compound & symmetry & method & electronic DOS in a window of about ±0.4 eV centered on the Fermi energy [states/eV per atom] \\
\hline
Zr$_{2}$TiC$_{3}$ (zirconium titanium carbide) & I4/mmm, tetragonal & HSE03 & 0.112 \\